Computed values

At the r2SCAN+rVV10 level, CsCuTeS3 (P213) shows a bulk modulus K of 13 GPa.

According to r2SCAN, Li4Pt (I4/m) has a formation energy of -0.35 eV atom⁻¹.